Calculated properties

DFT-HSE06 predicts that interstitial H near the interface of Si2N2O on Si(001) (8.4 Å into the Si from interface 1, bonded to 2 Si at charge +1, bonded to 1 Si at charge -1) (remark: one site in one model; a metastable level; this method missed its lab check) has a (0/-1) charge transition level above the VBM of amorphous Si2N2O of 2.17 eV and a (0/-1) charge transition level below the CBM of amorphous Si2N2O of 2.84 eV.
LAK on r²SCAN geometries gives an O atom (bonded to 2 In and 2 Zn; 3.64 Å from the defect) (the lower in coupling of 2 such) at an O vacancy with one H 3.2 Å away (charge -1; as H on metal; the missing O was bonded to 1 In, 1 Ga and 1 Zn; the metals nearest to the vacant site are In at 1.7 Å, In at 2.0 Å, In at 2.3 Å, Zn at 2.3 Å and Zn at 3.7 Å) in non-crystalline In–Ga–Zn oxide with [In]:[Ga]:[Zn] = 5:1:6 (remark: such values missed their lab check; a learned potential made the glass; the structure isn't a minimum in HSE06; metals trap two of the electrons, and in HSE06 such forms are almost never as stable as charge +1) an oxygen-17 quadrupolar coupling C_Q of -3.16 MHz.
RPBE ΔSCF on r²SCAN+rVV10 geometries gives a C atom (bonded to O and Co, and to Rh of the surface; one of 3 alike) of intact adsorbed Co(CO)3(NO) on clean Rh(111) (surface concentration Γ = 1.01 nm⁻²) (remark: not checked against measurements; at best metastable, as a reacted form is lower) a C 1s BE shift (adsorbate-free surface WF added, ref. C bound to O and Co in Co(CO)3(NO) gas) of -2.87 eV.
harmonic transition-state theory on rev-vdW-DF2 gives H elimination from Mo((CH3)3CN)2(N(CH3)2)2* to Mo(CH3C(CH2)(CH3)N)((CH3)3CN)(N(CH3)2)2* + H* on the Mo(110) slab precovered by 9.1 CO species per nm² (lateral cell area: 1.75 nm²) (remark: this method missed its lab check on clean surfaces' barriers; the barrier may be far too high, as the path may not begin at the reactant's lowest pose; may be too fast, as any rise to the separated fragments isn't counted) a log10(k_f/s⁻¹) at 200 °C of -1.4, a log10(k_f/s⁻¹) at 300 °C of 1.4, a log10(k_f/s⁻¹) at 400 °C of 3.4 and a decadic logarithm of the reactive sticking coefficient at 300 °C in the absence of blocking by the layer of -10.2.
harmonic transition-state theory on r²SCAN+rVV10//rev-vdW-DF2 gives CH3CH2I(ads) → CH3CHI(ads) + H(ads) on acetylacetonate-covered Ru(0001) (2.5 ligands/nm²) (1.59 nm² cell, acac: acetylacetonate) (remark: the same calculation in rev-vdW-DF2 missed its lab check on clean surfaces' barriers; the barrier may be too high, as the path starts above the reactants' lowest state) a log10(k_f/s⁻¹) at 200 °C of -7.7, a log10(k_f/s⁻¹) at 300 °C of -4.2, a log10(k_f/s⁻¹) at 400 °C of -1.8, a log10 of the reverse reaction rate per site in s⁻¹ at unit coverages and 300 °C of 3.9 and a decadic logarithm of the reactive sticking coefficient at 300 °C in the absence of blocking by the layer of -6.2.
DFT-r2SCAN predicts that Ru diffusion by exchange with a vacancy in titanium in P6_3/mmc, hexagonal (Ti-site substitutional–vacancy pair, vacancy also on the Ti site) has a magnetic moment of Ru at the transition state of 0 Bohr magnetons, a relaxation volume at the saddle point of -13.4 Å^3 and a closest Ru-Ti contact in the saddle-point configuration of 2.28 Å.
DFT-r2SCAN predicts that the Sn_Hf-Sc_Hf associate in monoclinic hafnium oxide in P2_1/c, monoclinic (q = -1) (remark: such values missed their lab check) has an initial-state O 1s core-level shift ΔE_B with respect to the perfect crystal for the atom at 0.9 Å from the defect centre of -0.12 eV, an initial-state O 1s BE shift vs. pristine bulk (one atom at 2.2 Å from the defect center, lower-valued of 2 distinct environments there) of -0.44 eV, an initial-state O 1s core-level binding energy shift relative to the pristine crystal for an atom 2.2 Å from the defect center (higher value of 2 inequivalent site types at that distance) of -0.07 eV, an initial-state O 1s core-level shift ΔE_B with respect to the perfect crystal for the atom at 2.4 Å from the defect centre of -0.40 eV, an initial-state O 1s BE shift vs. pristine bulk (one atom at 2.8 Å from the defect center, lower-valued of 2 distinct environments there) of -0.45 eV and an initial-state O 1s core-level binding energy shift relative to the pristine crystal for an atom 2.8 Å from the defect center (higher value of 2 inequivalent site types at that distance) of -0.07 eV.
DFT-r2SCAN gives Au migration along the Ti-terminated Rh(111)/TiN(111) coincidence interface (domain-matched at 16:13 surface unit cells, 13.9° twist, TiN carrying strains of -0.4% and -0.4%) (remark: this method missed its lab check; an idealized interface; metastable, as the host can rebuild around the defect) an Au_Rh–V_Rh pair migration barrier along [-101] of 1.82 eV and an Au_Rh–V_Rh pair migration barrier along [1-21] of 1.82 eV.
r²SCAN-D4/SMD//B3LYP-D4 gives the aqueous oxidation of the Si-Si bond of SiHF-Si on an edge of a ten-atom cage cut from silicon and capped with H, as on a (100) face (a cluster model of silicon) by peracetic acid with HF (3 further explicit waters, etchant at 1 mol/L, its parts already together, multistep oxidation) (remark: this method missed its lab check) a Gibbs energy of activation at 25 °C taken as the largest increase from the reactants or any preceding minimum of 41.4 kJ mol⁻¹ and a log10 of the Eyring rate constant per bond (s⁻¹) at 25 °C and 1 M preassociated etchant of 5.5.
DD-RSH-CAM predicts that a Na_Sb center in stibnite antimony trisulfide in Pnma, orthorhombic (4c site, 6-fold coordinated by sulfur, average site–S distance 2.84 Å) (remark: a lower state may be missing) has a (2−/0) level relative to the valence band maximum of 0.58 eV and a (2−/0) level's depth below the conduction band minimum of 1.23 eV.
r²SCAN+rVV10//rev-vdW-DF2 gives the reaction Sc(N(CH3)2)* → Sc* + N(CH3)2* on Sc/Si-terminated ScSi(010) (axes c < a < b) (remark: the same calculation in rev-vdW-DF2 missed its lab check; only an estimate, as no saddle converged) an activation energy from the adsorbed reactant of 1.15 eV.
HSE06 on r²SCAN+rVV10 geometries predicts that an isolated TiO2(110) slab of 12 cation layers cleaved from bulk anatase (I41/amd) (each surface carrying 1 added HF per 25 Å²) (remark: not checked against measurements) has a surface formation energy (mean of both faces, relative to the crystal and free HF at 0 K) of 0.05 J/m2 and an adsorption energy per HF relative to the bare film (negative if favorable) of -1.873 eV.
ωB97X-D3(BJ) predicts that the gas-phase transition state en route from MoOCl4 and H2S to the addition product Mo(OH)(SH)Cl4 (on the singlet surface) has a modulus of the imaginary frequency ω‡ of 1052 1/cm and a q_Hirshfeld (first reactant fragment) of -0.02 e.
LAK with a full core hole on r²SCAN geometries predicts that an O atom (neighbours Ga at 1.78 Å (which has 4 O), Ga at 1.79 Å (4 O); 3.12 Å from the defect) at an O vacancy (charge +2; the missing O was bonded to 2 In and 1 Ga; nearest metals In at 2.2 Å, In at 2.3 Å, Ga at 2.8 Å, Ga at 3.3 Å and Ga at 3.5 Å) in amorphous In-Ga oxide (In:Ga = 1:2) (1 eV broadening, energy scale calibrated to ZnO's measured peak) (remark: not checked against measurements; a learned potential made the glass; includes a lasting rearrangement of the glass) has an O K-edge XANES peak height (absolute cross section, peak 1 of 3) of 1.11 Mb, a peak absorption cross section at the oxygen K edge (2nd peak out of 3) of 0.74 Mb and a σ_abs at the 3rd of 3 O K-edge peaks of 0.44 Mb.
RPBE//rev-vdW-DF2 gives the reaction AlH3(N(CH3)3)* → AlH3* + N(CH3)3* on Al-terminated γ-TiAl(110) precovered with 8.8 CH3 per nm² (lateral cell area: 1.37 nm²) (remark: the surface itself rearranges; the layer rearranges into a lower form than its reference; it may split as it lands; counts from the reactant's rearranged layer; the search may have missed a lower arrangement of the layer; may include a further rebuilding of the surface; the layer is metastable; only an estimate, as no saddle converged) an activation energy from the adsorbed reactant of 0.07 eV.
LAK on r²SCAN geometries predicts that an In atom (bonded to 6 O; to 5 O without the defect; 3.62 Å from the defect) at interstitial H (charge -1; as H on metal; nearest metals Zn at 1.7 Å, In at 1.9 Å, Zn at 2.9 Å, Zn at 3.4 Å and Ga at 3.5 Å) in non-crystalline In–Ga–Zn oxide with [In]:[Ga]:[Zn] = 2:1:3 (remark: such values missed their lab check, which had only other elements; a learned potential made the glass; usually not the lowest form at this charge; includes a lasting rearrangement of the glass) has an indium-115 quadrupolar coupling C_Q of -219 MHz.
harmonic transition-state theory on r²SCAN+rVV10//rev-vdW-DF2 predicts that the reaction CH2CN* → CH2* + CN* on Ni/Si-terminated NiSi(111) (remark: the same calculation in rev-vdW-DF2 missed its lab check on barriers) has a log10 of the reverse reaction rate per site in s⁻¹ at unit coverages and 300 °C of -2.3.
HSE06 ΔSCF on r²SCAN+rVV10 geometries gives an N atom (in C8H24N4Ta; bonded to 2 C and Ta; N-C 1.45 Å, N-Ta 2.03 Å) of the adsorbed product of the step O-H* + Ta(NMe2)5 → O-Ta(NMe2)4* + HNMe2 on hydroxylated (0001) slab of wurtzite ZnO (bridging OH: 5.6 nm⁻²) (surface concentration Γ = 0.92 nm⁻²) (remark: its lab check passed, but had no case like this; the slab has an unscreened polarization field; the slab's own field lowers the top's lines by roughly 0.2 eV against the substrate's; the product may have lower forms) a N 1s BE (vs. E_vac of the adsorbate-free surface, one-point calibration to experiment) of 400.67 eV.
r²SCAN on HSE06 geometries gives the N_i-Sc_Ga associate in gallium nitride (charge +1, spin 1, about Cs symmetry, nucleus: Ga with 4 N at 1.90 to 1.98 Å, 2.71 Å from the atom with the most spin, mean of 2 alike) a ⁶⁹Ga quadrupole coupling constant of 45.0 MHz and an atomic spin population (Voronoi partitioning) of 0.036 electrons.
RPBE//r²SCAN+rVV10 gives the etch step (*NH)2(*O)SiF + HF(g) + HF(g) → (*NH)(*O)SiF2 + *NH2 + HF(g) (HF breaking the Si-N back bond, with a second HF as the proton's relay) on amorphous Si2N2O with 1.7 NH2, 3.4 OH and 3.4 NH per nm² (at the Si that starts bonded to F at 1.59, O at 1.64, N at 1.69 and N at 1.71 Å, whose 1.71 Å bond breaks, 1.18 nm² cell) (remark: not checked against measurements; its edge-sharing tetrahedra may be unusually reactive; one patch of a glass that a learned potential made; one site of one small amorphous model; the surface is metastable, as it has a lower form) a ΔE (separated reactants → separated products) of -0.72 eV, a relative energy of the adsorbed product state (separated reactants = 0) of -0.88 eV and an E_des of the gaseous product of 0.16 eV.
HSE06+D3(BJ)//r²SCAN+rVV10 predicts that a supported Ru_2 cluster on bare InP(110) (lowest-energy structure found, surface reactions included) (remark: the same calculation in r2SCAN+rVV10 missed its lab check; may include a change of the surface itself; an atom lies within the surface; it reacts with the surface, and a lower structure may well be missing) has an energy released per atom when isolated adatoms aggregate into the cluster (positive if exothermic) of 0.20 eV.
DFT-r2SCAN predicts that interstitial H near the interface of HfO2 on Ga-terminated GaAs(001) (0.1 Å into the amorphous HfO2 from interface 2, the lower cation-terminated (001) face of GaAs against HfO2, bonded to 1 O at charge +1, bonded to 1 Ga + 1 Hf at charge -1) (remark: one site in one model; one charge is only metastable; the H stays a proton, with its electrons on the stack's own atoms; the same calculation in HSE06 missed its lab check) has an E(+1/0) − E_V, with E_V of GaAs of 1.20 eV.
transition-state theory on PBEsol gives a single Au adatom at a triangular-microfacet step edge (B step) on the (111) face of Pt (remark: the same calculation in r2SCAN+rVV10 missed its lab check on barriers) a step-down hop rate per path at 25 °C of 4.4e+06 s⁻¹, a step-down hop rate per path at 100 °C of 5.7e+07 s⁻¹, a step-down hop rate per path at 250 °C of 1.1e+09 s⁻¹ and a step-down hop rate per path at 400 °C of 5.4e+09 s⁻¹.
HISS predicts that a Ga dangling bond (backed by three N) with added OH near the interface of SiO2 on the polar faces of GaN (0.7 Å into the GaN from interface 1, the Ga face, (0001), of GaN against SiO2) (remark: one site in one model; the site was built around H, so may be tight; a lower structure may be missing; the passivant also bonds to other atoms; its depth differs with its charge; not checked against measurements) has a passivation reaction energy (negative if exothermic) exchanging atoms with O2 molecules and H2 molecules at a Fermi level at mid-gap of GaN of -2.98 eV and a passivation energy E_pass (H2O in, 1/2 H2 out, negative = exothermic) at midgap Fermi level of GaN of -0.22 eV.